Computed values

At the optB88-vdW//rev-vdW-DF2 level, SiCl₃(ads) → SiCl₂(ads) + Cl(ads) on tetragonal MoSi₂(110) (Mo/Si termination) (remark: not checked against measurements) shows a reaction energy with each species adsorbed separately of -0.20 eV.

At the GGA-PBEsol level, 3-atom Mg cluster on clean Ge(100), p(2×2) asymmetric-dimer reconstruction (lowest form found, unreacted with the surface) (remark: the same calculation in r2SCAN+rVV10 missed its lab check; may include a change of the surface itself; a much lower form may have been missed; the heaped form may be barely stable, or a saddle; the flat form isn't level) shows a binding energy per atom relative to isolated adatoms (positive = bound) of 0.07 eV, a detachment energy of one atom to an isolated adatom of 0.17 eV, an energy per metal atom referenced to the bulk phase of the metal of -0.14 eV and an E_b = (E_slab + n E_atom − E_cluster/slab)/n of 1.85 eV.

According to r2SCAN+rVV10, a gain peak (mostly the C-H stretch of CH3 bonded to N; the lower in wavenumber of 2 such) in the infrared difference spectrum (after less before, reacting groups only, field normal to the surface, 20 cm-1 line width) of the step Hf(NMe2)4 → Hf(NMe2)3* + NMe2* on Ru(0001) with no preadsorbed species (1.0 nm² cell) (remark: such values missed their lab check in r2SCAN+rVV10; the product may have lower forms) has an ω_harm of 2959 cm⁻¹.

At the ωB97M-V//r2SCAN+rVV10 level, the reaction O-Hf(C5H5)(NMe2)2* + O → O-HfO(C5H5)(NMe2)* + NMe2 (ligand's substitution by a radical; following O-H* + HfCp(NMe2)3 → O-Hf(C5H5)(NMe2)2* + HNMe2; the grafted Hf is bonded to two O of the surface) on hydroxylated m-HfO₂(-111) with 2.3 terminal and 2.3 bridging OH groups per nm² (1.31 nm² cell) (remark: not checked against measurements; other bonds change too) shows an E(separated products) − E(separated reactants) of -1.90 eV.

At the HSE06 on r2SCAN geometries level, an O atom (bonded to 1 In, 1 Ga and 2 Zn; 2.65 Å from the defect) at an O vacancy holding one H (charge -1; as H on metal; the missing O was bonded to 1 In and 3 Zn; nearest metals In at 1.6 Å, Zn at 2.0 Å, Zn at 2.0 Å, Zn at 2.2 Å and Zn at 3.1 Å) in amorphous In-Ga-Zn oxide (In:Ga:Zn = 2:1:3) (remark: such values missed their lab check; a learned potential made the glass; it may ionize in a larger cell; metals trap two of the electrons, and in HSE06 such forms are almost never as stable as charge +1; the sign means little, as η is near 1) shows a ¹⁷O quadrupolar coupling constant C_Q of 3.10 MHz.

According to PBEsol ΔSCF on r2SCAN geometries, Be on C's site in 4H-SiC [P63mc] (4H polytype, charge -2, on the C site with 4 Si at 1.89 Å, atom: Be with 4 Si at 1.95 Å, part of the defect) (remark: such values missed their lab check, which had only other elements; metastable, as the same atoms form a lower defect) has a Be 1s binding energy minus that of beryllium substituting for silicon in charge state -2 of -3.71 eV.

According to r²SCAN, Ru2Al3 [I4/mmm] (Os2Al3-type structure, in shear on (110) along [1-10], other stresses relaxed) has a strain energy at 1.4% shear strain of 0.9 meV/atom, a strain energy at 3.5% shear strain of 5.7 meV/atom, a strain energy at 7% shear strain of 22.6 meV/atom, a strain energy at 10.5% shear strain of 50.7 meV/atom, a strain energy at 14% shear strain of 88.6 meV/atom and a strain energy at 17.5% shear strain of 134.2 meV/atom.

According to r²SCAN, a Cr_Ti center in anatase titanium dioxide (net spin 2 μB at charge +2 and 1 μB at charge +1) (remark: the same atoms are lower as another defect; the spin is unsure; the host also self-traps holes; from an extrapolated curve; such barriers missed their lab check, and real ones can be far lower) has a classical hole trapping barrier from configuration-coordinate potential energy curves, defect charge +1 before capture of 0.18 eV and a Marcus barrier for hole capture in charge state +1 of 0.20 eV.

At the r²SCAN level, O bound to the V vacancy in VSi₂ (vanadium disilicide) [P6₂22, #180] (O next to 3 Si) (remark: rough, from a coarse k-mesh) shows an Ω_rel of 2.9 Å^3.

At the r2SCAN with half a core hole level, an O atom (neighbours Zn at 1.93 Å (which has 4 O), Zn at 1.95 Å (3 O), Ga at 1.96 Å (4 O), Zn at 1.97 Å (4 O); 2.86 Å from the defect) at an O vacancy (charge +2; the missing O was bonded to 4 Zn; nearest metals Zn at 2.4 Å, Zn at 2.5 Å, Zn at 2.5 Å, Zn at 2.7 Å and Zn at 3.6 Å) in amorphous Ga-Zn oxide (Ga:Zn = 1:5) (remark: such values missed their lab check; a learned potential made the glass) shows a chemical shift of the O K absorption edge onset vs. the same atom with the defect absent of -0.40 eV and a centre-of-gravity shift of the O K-edge absorption spectrum with respect to the same atom in the defect-free cell of -0.05 eV.

According to r2SCAN on HSE06 geometries, the Zr_La-Si_La complex in hexagonal lanthanum oxide (charge +1, spin 1/2, about Cs symmetry, nucleus: Zr with 5 O at 2.04 to 2.45 Å and 1 Si at 3.09 Å, part of the defect and with the most spin) (remark: not checked against measurements; this charge is never the stable one) has a quadrupolar coupling constant of ⁹¹Zr of -74.2 MHz.

At the harmonic transition-state theory on r2SCAN+rVV10//rev-vdW-DF2 level, the surface reaction SiClI_ads → SiI_ads + Cl_ads on Ti₅Si₃(0001), Si/Ti termination (remark: the same calculation in rev-vdW-DF2 missed its lab check on barriers; run without spin, with rev-vdW-DF2's change with spin added; the program warned about an electronic state; no saddle, and the path may rise further) shows a log10 of the forward rate coefficient in s⁻¹ at 200 °C of 9.9, a log10 of the forward rate coefficient in s⁻¹ at 300 °C of 10.4, a log10 of the forward rate coefficient in s⁻¹ at 400 °C of 10.8 and a log10 of the reverse rate constant in s⁻¹ at 300 °C, per site at unit coverages of 1.6.